Relaxed structures from a DFT study of Ga on In's site next to N on O's site in In2O3 (Ia-3)

They can include metastable forms, forms that only their symmetry keeps from distorting, and reference structures, such as a clean host or a free molecule. Many lattices were held, and may come from another functional. Learned potentials proposed many of the starting structures, and made any amorphous part.

A supercell with the defect (1 Ga, 31 In, 1 N and 47 O atoms, net moment 1 μB), relaxed in r2SCAN:
80
Lattice="0 10.157 0 0 0 -10.157 -10.157 0 0" pbc="T T T"
In -2.542 2.191 -10.151
In -0.004 5.074 -10.154
O -6.504 1.328 -9.164
O -3.655 3.736 -9.188
O -8.731 6.415 -9.19
O -1.413 8.827 -9.206
O -0.954 1.421 -8.823
O -9.182 3.645 -8.823
O -4.106 6.505 -8.82
O -6.051 8.725 -8.842
O -3.738 0.96 -8.737
O -6.419 4.102 -8.741
O -1.34 6.054 -8.73
O -8.813 9.198 -8.731
In -5.079 2.529 -7.955
In -10.15 7.626 -7.968
In -2.182 0.001 -7.618
In -7.957 5.075 -7.617
In -2.883 5.078 -7.62
In -7.275 10.151 -7.611
In -10.152 2.534 -7.269
In -5.077 7.616 -7.284
O -8.816 0.955 -6.471
O -1.341 4.11 -6.509
O -6.418 6.043 -6.501
O -3.734 9.188 -6.504
O -6.05 1.42 -6.396
O -4.113 3.649 -6.422
O -9.177 6.523 -6.41
O -0.944 8.74 -6.407
O -6.504 8.805 -6.061
O -1.415 1.337 -6.028
O -8.732 3.73 -6.037
O -3.651 6.416 -6.047
In -2.551 2.878 -5.082
In -5.079 5.07 -5.081
In 0 5.089 -5.089
In -7.611 7.296 -5.055
In -2.532 7.963 -5.086
In -5.101 10.139 -5.063
In -7.631 2.169 -5.045
In -10.134 10.154 -5.033
O -3.685 1.336 -4.111
O -6.506 3.715 -4.108
O -1.411 6.432 -4.11
O -8.619 8.904 -3.986
O -0.976 3.662 -3.754
O -9.17 1.397 -3.663
O -3.743 4.1 -3.652
O -8.811 6.062 -3.657
O -6.041 6.492 -3.742
O -4.103 8.724 -3.74
O -6.491 0.894 -3.61
O -1.33 9.185 -3.646
In -5.108 2.516 -2.881
In -10.133 7.631 -2.865
In -7.273 5.077 -2.544
In -2.204 5.09 -2.547
Ga -7.887 10.137 -2.542
In -2.89 10.155 -2.543
In -0.03 2.552 -2.224
In -5.097 7.627 -2.201
O -6.477 9.212 -1.502
O -1.343 0.987 -1.441
O -8.837 4.088 -1.45
O -3.739 6.059 -1.429
O -9.169 8.719 -1.352
O -4.118 1.423 -1.342
O -6.034 3.677 -1.349
O -0.968 6.498 -1.341
N -8.514 1.204 -1.079
O -1.432 3.738 -0.972
O -6.507 6.424 -0.972
O -3.675 8.822 -0.97
In -10.128 0.005 -0.044
In -5.109 0.003 -0.022
In -7.599 2.875 -0.027
In -5.074 5.085 -0.002
In -2.537 7.283 -0.005
In -7.632 7.969 -0.026

A supercell with the defect (1 Ga, 31 In, 1 N and 47 O atoms, net moment 1 μB), relaxed in HSE06:
80
Lattice="0 10.157 0 0 0 -10.157 -10.157 0 0" pbc="T T T"
In -0.005 5.071 -10.154
In -2.54 2.193 -10.15
O -6.496 1.326 -9.158
O -3.654 3.738 -9.183
O -8.732 6.409 -9.182
O -1.412 8.826 -9.199
O -0.959 1.419 -8.824
O -9.175 3.643 -8.827
O -4.1 6.505 -8.822
O -6.055 8.724 -8.843
O -3.735 0.968 -8.737
O -6.417 4.095 -8.744
O -1.337 6.06 -8.731
O -8.812 9.189 -8.726
In -5.077 2.528 -7.953
In -10.148 7.628 -7.964
In -2.183 0.002 -7.618
In -7.953 5.075 -7.619
In -2.879 5.08 -7.623
In -7.277 10.152 -7.61
In -10.152 2.534 -7.272
In -5.076 7.616 -7.285
O -8.817 0.964 -6.466
O -1.339 4.105 -6.513
O -6.415 6.049 -6.501
O -3.735 9.183 -6.503
O -6.055 1.418 -6.394
O -4.108 3.651 -6.422
O -9.169 6.527 -6.408
O -0.948 8.746 -6.405
O -3.649 6.415 -6.053
O -6.502 8.806 -6.064
O -1.416 1.34 -6.033
O -8.734 3.735 -6.045
In -2.554 2.878 -5.086
In -5.081 5.07 -5.082
In -0.003 5.096 -5.096
In -7.61 7.299 -5.054
In -2.531 7.963 -5.087
In -5.101 10.14 -5.063
In -10.134 0.003 -5.028
In -7.634 2.173 -5.044
O -3.688 1.337 -4.103
O -6.507 3.714 -4.102
O -1.409 6.435 -4.106
O -8.621 8.907 -3.981
O -0.99 3.674 -3.763
O -9.171 1.407 -3.663
O -3.747 4.098 -3.655
O -8.814 6.069 -3.659
O -6.049 6.488 -3.743
O -4.099 8.726 -3.742
O -6.49 0.9 -3.61
O -1.328 9.182 -3.644
In -5.108 2.517 -2.877
In -10.133 7.631 -2.86
In -7.279 5.075 -2.544
In -2.21 5.095 -2.55
Ga -7.875 10.133 -2.542
In -2.888 10.156 -2.542
In -0.045 2.562 -2.241
In -5.098 7.625 -2.204
O -8.843 4.07 -1.454
O -6.473 9.201 -1.501
O -1.333 0.995 -1.442
O -3.743 6.067 -1.429
O -4.111 1.421 -1.34
O -6.04 3.68 -1.349
O -0.978 6.492 -1.341
O -9.169 8.7 -1.34
N -8.502 1.182 -1.064
O -1.437 3.74 -0.981
O -6.508 6.421 -0.979
O -3.675 8.823 -0.977
In -5.106 0.001 -0.02
In -7.596 2.87 -0.028
In -5.074 5.085 -0.002
In -2.536 7.284 -0.005
In -7.632 7.963 -0.023
In -10.126 10.155 -0.042

A supercell with the defect (1 Ga, 31 In, 1 N and 47 O atoms, net moment 1 μB), relaxed in PBEsol:
80
Lattice="0 10.157 0 0 0 -10.157 -10.157 0 0" pbc="T T T"
In -2.545 2.19 -10.152
In -0.002 5.076 -10.152
O -6.507 1.326 -9.166
O -3.656 3.736 -9.184
O -8.731 6.419 -9.188
O -1.406 8.829 -9.208
O -0.958 1.42 -8.821
O -9.179 3.646 -8.822
O -4.102 6.502 -8.818
O -6.054 8.725 -8.839
O -3.74 0.962 -8.739
O -6.421 4.094 -8.747
O -1.339 6.057 -8.731
O -8.813 9.198 -8.736
In -5.079 2.53 -7.956
In -10.149 7.626 -7.97
In -2.182 0.001 -7.619
In -7.957 5.074 -7.618
In -2.881 5.077 -7.619
In -7.275 10.149 -7.612
In -10.152 2.534 -7.268
In -5.076 7.614 -7.283
O -8.816 0.957 -6.469
O -1.341 4.106 -6.501
O -6.417 6.045 -6.499
O -3.733 9.185 -6.501
O -6.052 1.417 -6.4
O -4.109 3.649 -6.421
O -9.174 6.52 -6.412
O -0.947 8.741 -6.411
O -6.501 8.804 -6.063
O -1.412 1.336 -6.029
O -8.732 3.729 -6.039
O -3.651 6.415 -6.049
In -2.547 2.876 -5.076
In -10.155 5.087 -5.085
In -5.077 5.069 -5.08
In -7.611 7.296 -5.056
In -2.531 7.961 -5.086
In -5.102 10.138 -5.062
In -7.628 2.168 -5.046
In -10.135 10.148 -5.036
O -3.689 1.336 -4.107
O -6.504 3.715 -4.106
O -1.408 6.429 -4.106
O -8.624 8.903 -3.989
O -9.166 1.39 -3.672
O -0.971 3.657 -3.742
O -3.74 4.097 -3.653
O -8.81 6.068 -3.66
O -6.042 6.49 -3.742
O -4.103 8.724 -3.74
O -6.493 0.895 -3.609
O -1.333 9.18 -3.648
In -5.11 2.516 -2.881
In -10.132 7.633 -2.867
In -7.271 5.08 -2.544
In -2.198 5.085 -2.543
Ga -7.894 10.144 -2.532
In -2.896 10.154 -2.543
In -0.017 2.542 -2.209
In -5.097 7.626 -2.199
O -6.477 9.214 -1.5
O -1.356 0.985 -1.437
O -6.036 3.681 -1.351
O -8.835 4.103 -1.447
O -3.737 6.06 -1.427
O -9.158 8.735 -1.36
O -4.123 1.421 -1.34
O -0.967 6.501 -1.341
N -8.553 1.229 -1.104
O -1.428 3.737 -0.97
O -6.502 6.427 -0.973
O -3.679 8.819 -0.972
In -10.126 0.014 -0.046
In -5.11 0.001 -0.023
In -7.604 2.868 -0.035
In -5.074 5.084 -0.001
In -2.536 7.282 -0.005
In -7.631 7.972 -0.026

A supercell with the defect (1 Ga, 31 In, 1 N and 47 O atoms, net moment 1 μB), relaxed in RPBE:
80
Lattice="0 10.157 0 0 0 -10.157 -10.157 0 0" pbc="T T T"
In -2.545 2.189 -10.152
In -0.003 5.075 -10.151
O -6.521 1.322 -9.171
O -3.645 3.741 -9.188
O -8.719 6.412 -9.192
O -1.416 8.838 -9.213
O -0.954 1.432 -8.827
O -9.183 3.634 -8.828
O -4.105 6.514 -8.824
O -6.049 8.715 -8.845
O -3.747 0.957 -8.728
O -6.414 4.101 -8.735
O -1.333 6.054 -8.719
O -8.819 9.204 -8.725
In -5.08 2.53 -7.957
In -10.148 7.628 -7.972
In -2.18 0.001 -7.62
In -7.958 5.074 -7.618
In -2.882 5.077 -7.619
In -7.273 10.15 -7.611
In -10.152 2.533 -7.266
In -5.076 7.615 -7.281
O -8.822 0.952 -6.48
O -1.335 4.108 -6.514
O -6.411 6.04 -6.51
O -3.739 9.191 -6.512
O -6.049 1.429 -6.394
O -4.113 3.638 -6.416
O -9.179 6.531 -6.407
O -0.942 8.73 -6.404
O -6.513 8.809 -6.06
O -1.422 1.328 -6.023
O -8.721 3.734 -6.035
O -3.64 6.409 -6.044
In -2.547 2.876 -5.077
In -10.156 5.086 -5.087
In -5.078 5.068 -5.08
In -7.614 7.293 -5.057
In -2.531 7.963 -5.086
In -5.103 10.138 -5.062
In -7.63 2.167 -5.046
In -10.134 10.146 -5.035
O -3.677 1.328 -4.113
O -6.516 3.721 -4.111
O -1.419 6.423 -4.111
O -8.613 8.905 -3.996
O -0.967 3.646 -3.751
O -9.169 1.397 -3.672
O -6.038 6.5 -3.747
O -4.107 8.712 -3.746
O -6.485 0.893 -3.602
O -3.747 4.099 -3.641
O -8.817 6.06 -3.65
O -1.328 9.183 -3.636
In -5.111 2.513 -2.885
In -10.133 7.631 -2.869
In -7.269 5.079 -2.544
In -2.198 5.085 -2.544
Ga -7.896 10.141 -2.533
In -2.896 10.154 -2.543
In -0.018 2.544 -2.208
In -5.097 7.626 -2.198
O -8.841 4.106 -1.457
O -6.469 9.215 -1.508
O -1.347 0.982 -1.448
O -3.742 6.058 -1.439
O -9.162 8.726 -1.357
O -4.125 1.433 -1.335
O -6.03 3.671 -1.345
O -0.962 6.51 -1.335
N -8.535 1.223 -1.093
O -1.44 3.743 -0.966
O -6.514 6.42 -0.968
O -3.667 8.826 -0.967
In -10.121 0.018 -0.046
In -5.111 0.002 -0.023
In -7.605 2.875 -0.034
In -5.072 5.085 -0.001
In -2.535 7.283 -0.005
In -7.631 7.973 -0.025
